DFT results

## surface reaction CH3NC_ads → CH2NC_ads + H_ads on single-crystal Ni(111)
optB88-vdW//rev-vdW-DF2 results
remark: the same calculation in rev-vdW-DF2 missed its lab check
activation barrier from the adsorbed reactant: 1.26 eV

## vacuum-separated Hf0.5Zr0.5O2 (100) slab containing 6 cation layers and constructed from the monoclinic structure (space group P21/c), layered Hf/Zr ordering, 1 adsorbed H2O per face, 27 Å² surface cell
HSE06 on r2SCAN+rVV10 geometries results
remark: not checked against measurements
energy relative to the bulk monoclinic (P21/c) phase and free H2O at 0 K: 208.7 meV per cation

## bare amorphous Al2O3, inhibitor layer of aniline (bound by aniline → C6H6N* + H*), 1.11 nm² cell
r2SCAN+rVV10 results
remark: this method missed its lab check on layers' densities and losses; one patch of a glass that a learned potential made
saturation coverage (until sites run out or further molecules gain over 0.7 eV less than the first): 2.7 molecules per nm²

## bare (0001)-oriented ruthenium surface, surface Ru atom (bonded to H and 9 Ru; level with the adsorbate-free surface's top heavy atom; one of 2 alike) beside the adsorbed product of the step BH3 → BH2* + H*, 0.99 nm⁻² coverage
r2SCAN+rVV10 results
remark: the product may have lower forms
bond length Ru-H: 1.94 Å
shortest bond length Ru-Ru: 2.58 Å
longest bond length Ru-Ru: 2.73 Å